Crystal & System & Functional & Remark & Result \\
\hline
SiH₃(NiPr₂) on Ru(0001) bearing a (2×2) quarter layer of O at hcp sites & undissociated, 0.99 molecules/nm² & r2SCAN+rVV10 & at best metastable, as a reacted form is lower in r2SCAN+rVV10 & shortest bond from adsorbate Si to surface Ru 2.95 Å; shortest bond from adsorbate H to surface Ru 1.73 Å; largest change in Si-H bond length on adsorption 0.118 Å; largest change in Si-N bond length on adsorption -0.012 Å \\
SiCl2CH3 adsorbed on Ru/Si-terminated CsCl-type RuSi(110) & - & rev-vdW-DF2 & - & shortest bond from adsorbate Si to surface Ru 2.37 Å; shortest bond from adsorbate Cl to surface Ru 2.56 Å; C-H bond length within the adsorbate 1.10 Å; C-Si bond length within the adsorbate 1.87 Å; longest Si-Cl bond length within the adsorbate 2.23 Å \\